First-principles data

Task: estimate the r2SCAN meta-GGA result for Pb<sub>3</sub>Rh<sub>5</sub> (Cmmm).
Answer: density 13.74 g/cm³, mean NN distance 2.758 Å, unit-cell edge length a 7.519 Å, unit cell dimension b 8.638 Å, lattice parameter c 4.229 Å and Pb-site bond distance averaged over the first neighbor shell 2.888 Å